Computed values

InGaZnO4 (space group P2/m, No. 10), Co_Ga, Ga and Zn ordered in rows, charge +1, spin 3/2, about Cs symmetry, nucleus: In with 6 O at 2.15 to 2.31 Å, 3.68 Å from the atom with the most spin by HSE06 (remark: the ground state is unsure; the isotropic part lacks core polarization) -> principal ¹¹⁵In hyperfine coupling constant of smallest magnitude 5.63 MHz, indium-115 hyperfine tensor eigenvalue with the second-largest absolute value 5.94 MHz, A(¹¹⁵In) principal value (largest in magnitude) 6.51 MHz
cubic InP (space group F-43m, No. 216), P_i, charge 0, spin 1/2, about Cs symmetry, nucleus: In with 5 P at 2.53 to 2.93 Å, 2.93 Å from the atom with the most spin, mean of 2 alike by HSE06 (remark: the isotropic part lacks core polarization) -> principal ¹¹⁵In hyperfine coupling constant of smallest magnitude -26.0 MHz, indium-115 hyperfine tensor eigenvalue with the second-largest absolute value -36.8 MHz, A(¹¹⁵In) principal value (largest in magnitude) -49.2 MHz
cubic In2O3, N_O–Si_In complex, charge +3, spin 1/2, on the In site with 6 O at a mean 2.19 Å, about C1 symmetry, nucleus: In with 5 O at 2.09 to 2.31 Å, 3.56 Å from the atom with the most spin by HSE06 (remark: the isotropic part lacks core polarization) -> principal ¹¹⁵In hyperfine coupling constant of smallest magnitude -16.3 MHz, indium-115 hyperfine tensor eigenvalue with the second-largest absolute value -16.4 MHz, A(¹¹⁵In) principal value (largest in magnitude) -16.8 MHz